DFT results

1. Ir5B4 (P63/mmc, no. 194): r2SCAN free-carrier plasma energy without interband screening 4.72 eV, unscreened plasma energy (minimum over polarisation directions) 4.62 eV, fraction of incident sunlight absorbed by an opaque specimen 43 %, visible light transmittance of a 10 nm film 30 %, hyperbolic bandwidth 0.00 eV, avg. Im ε_inter for λ from 800 to 2500 nm 41